| crystal | system | functional | remark | adsorption energy prior to reaction, negative for binding [eV] | product energy referenced to the separated reactants [eV] |
|---|---|---|---|---|---|
| otherwise H-covered Si(111) | reaction AsH2C(CH3)3(g) → AsHC(CH3)3* + H* (dissociative adsorption) at two neighbouring top atoms (bare Si and bare Si), 1.15 nm² cell | rev-vdW-DF2//r2SCAN+rVV10 | not checked against measurements | -1.27 | -2.72 |